Simulation summary

When AlIrO₃ (No. 7) is calculated with r2SCAN (remark: the magnetic order is undecided), the largest atomic moment is 0.23 μB and the size of the spin polarisation at Fermi level is 2 %.